First-principles data

V2Cr2Al5 in Immm (+1% biaxial strain in the (001) plane) was studied in PBEsol, where its lattice constant a equals 3.731 Å, its lattice constant b equals 8.194 Å, its lattice constant c equals 8.233 Å, its density equals 4.497 g/cm³, its mean distance to the nearest neighbour equals 2.590 Å and its shortest distance from V to its first shell of neighbours equals 2.425 Å.